With scalar-relativistic CCSD(T), we obtain for a single gas-phase pair of neutral Pd and W atoms (lowest electronic state found, relative to the separate atoms) (remark: not checked against measurements) an interaction energy at a separation of 0.4 Å of 7669.8 eV, an interaction energy at a separation of 0.45 Å of 5303.2 eV, an interaction energy at a separation of 0.5 Å of 3738.9 eV, an interaction energy at a separation of 0.6 Å of 2007.4 eV, an interaction energy at a separation of 0.7 Å of 1145.2 eV and an interaction energy at a separation of 0.8 Å of 665.2 eV.

Calculations on a single gas-phase pair of neutral Ca and Zn atoms (lowest electronic state found, relative to the separate atoms) with scalar-relativistic Hartree-Fock (remark: not checked against measurements) yield an interaction energy at a separation of 1.1 Å of 61.75 eV, an interaction energy at a separation of 1.2 Å of 42.59 eV, an interaction energy at a separation of 1.3 Å of 29.93 eV, an interaction energy at a separation of 1.4 Å of 21.57 eV, an interaction energy at a separation of 1.5 Å of 16.01 eV and an interaction energy at a separation of 1.6 Å of 12.23 eV.

Calculations on a single gas-phase pair of neutral Si and Sc atoms (lowest electronic state found, relative to the separate atoms) with scalar-relativistic MP2 (remark: not checked against measurements) yield an interaction energy at a separation of 0.15 Å of 10321.1 eV, an interaction energy at a separation of 0.2 Å of 5910.7 eV, an interaction energy at a separation of 0.25 Å of 3736.8 eV, an interaction energy at a separation of 0.3 Å of 2565.8 eV, an interaction energy at a separation of 0.35 Å of 1792.7 eV and an interaction energy at a separation of 0.4 Å of 1259.2 eV.

With scalar-relativistic r²SCAN, we obtain for a single gas-phase pair of neutral N and Sn atoms (lowest electronic state found, relative to the separate atoms) (remark: not checked against measurements) an interaction energy at a separation of 0.45 Å of 991.3 eV, an interaction energy at a separation of 0.5 Å of 734.6 eV, an interaction energy at a separation of 0.6 Å of 410.9 eV, an interaction energy at a separation of 0.7 Å of 240.1 eV, an interaction energy at a separation of 0.8 Å of 146.0 eV and an interaction energy at a separation of 0.9 Å of 91.46 eV.

Calculations on a single gas-phase pair of neutral Fe and Lu atoms (lowest electronic state found, relative to the separate atoms) with scalar-relativistic r²SCAN (remark: not checked against measurements) yield an interaction energy at a separation of 0.3 Å of 10128.6 eV, an interaction energy at a separation of 0.35 Å of 6715.4 eV, an interaction energy at a separation of 0.4 Å of 4531.1 eV, an interaction energy at a separation of 0.45 Å of 3133.3 eV, an interaction energy at a separation of 0.5 Å of 2226.6 eV and an interaction energy at a separation of 0.6 Å of 1190.8 eV.

Calculations on a single gas-phase pair of neutral O and Ga atoms (lowest electronic state found, relative to the separate atoms) with scalar-relativistic Hartree-Fock (remark: not checked against measurements) yield an interaction energy at a separation of 0.125 Å of 11732.2 eV, an interaction energy at a separation of 0.15 Å of 8437.7 eV, an interaction energy at a separation of 0.2 Å of 4790.5 eV, an interaction energy at a separation of 0.25 Å of 3012.4 eV, an interaction energy at a separation of 0.3 Å of 2043.0 eV and an interaction energy at a separation of 0.35 Å of 1393.1 eV.

Calculations on a single gas-phase pair of neutral Ge and In atoms (lowest electronic state found, relative to the separate atoms) with scalar-relativistic r²SCAN (remark: not checked against measurements; the basis may hold a barely bound electron too tightly) yield an interaction energy at a separation of 0.45 Å of 3227.0 eV.

Calculations on a single gas-phase pair of neutral F and Mg atoms (lowest electronic state found, relative to the separate atoms) with scalar-relativistic r²SCAN (remark: not checked against measurements) yield an interaction energy at a separation of 0.4 Å of 540.2 eV, an interaction energy at a separation of 0.45 Å of 388.1 eV, an interaction energy at a separation of 0.5 Å of 285.5 eV, an interaction energy at a separation of 0.6 Å of 166.2 eV, an interaction energy at a separation of 0.7 Å of 106.6 eV and an interaction energy at a separation of 0.8 Å of 72.86 eV.